Formula  Symmetry  System  Theory  Remark  Result
monoclinic In₂SnBi₂  C2/m  -  DFT-r2SCAN  doubtful  average DOS within approximately ±0.2 eV of the Fermi level 0.411 states/eV per atom
Rh2Cu3  I4/mmm  -  rev-vdW-DF2+SOC  -  average DOS within approximately ±0.2 eV of the Fermi level 1.242 states/eV per atom; highest spin magnetic moment among all atomic sites 0.355 Bohr magnetons; maximum absolute m_orb over all atomic sites 0.029 Bohr magnetons
MgAg2Cu  I4/mmm  +2.4% biaxial strain in the (110) plane  LDA (VWN)  -  average DOS within approximately ±0.2 eV of the Fermi level 0.302 states/eV per atom; average Fermi velocity 12.02 10⁵ m/s
tetragonal Ta₂Se  P4/nmm  +0.8% strain applied along the [100] axis  r2SCAN-L  -  average DOS within approximately ±0.2 eV of the Fermi level 0.621 states/eV per atom